First-principles data

r2SCAN predicts that Nd2O2Te [#139] (remark: 4f moments left out) has a net spin moment of 0.00 μB/atom. HSE06 predicts that Ba8S7 [#225] has a formation energy of -2.13 eV per atom. r2SCAN gives Ti2Ni4AlGe [P4/mmm] a bulk elastic modulus of 185 GPa. r2SCAN gives HgW4S8 [#166] a shear modulus G of 26 GPa and an E-modulus of 66 GPa. r2SCAN gives the (130) face of MgMo5Zn4Ga10 [#87] a work function φ of 4.20 eV. r2SCAN gives La6Cu16InAl6 [Fm-3m] a cell volume per atom of 17.8 Å³/atom. r2SCAN gives ScIn(PO4)2 [#119] a cell volume per atom of 10.8 Å³/atom. HSE06 gives Ba3ScHfZrO8F [#38] a calculated bandgap energy of 4.87 eV. r2SCAN gives Ni2PtS [#139] (remark: the magnetic order is undecided) a net spin moment of 0.00 μB/atom. r2SCAN predicts that CsNbN2 [#122] has a calculated bandgap energy of 2.06 eV. r²SCAN+D4 predicts that Nb5Te2Br8 [#12] has a cell volume per atom of 25.8 Å³/atom. HSE06 gives scheelite-type EuWO4 a calculated minimum direct band gap of 1.66 eV. r2SCAN gives the (011) face of Ba2Sr2Ta3NbO14 [#8] a surface energy γ of 1.10 J/m2. r2SCAN gives the (10-17) face of LuCuZn2O4 [#166] a surface energy γ of 1.14 J/m2. r2SCAN predicts that Co2Pt5Cu2 [#164] has a cell volume per atom of 13.7 Å³/atom. r2SCAN predicts that KFe4B4 [P42/n] has a ρ of 5.10 g/cm3, an energy relative to competing phases of 326 meV atom⁻¹, an E_coh per atom of 4.83 eV per atom and a DOS at EF of 0.33 per eV per atom.